First-principles data

Sr<sub>11</sub>InSb<sub>9</sub> (Iba2, no. 45) | the study of doping limits (r2SCAN+rVV10, against HSE06's band edges) | E<sub>CBM</sub> − E<sub>pin</sub> for n-type doping: 0.30 eV | lowest Fermi level attainable by p-type doping, referenced to the VBM: -0.30 eV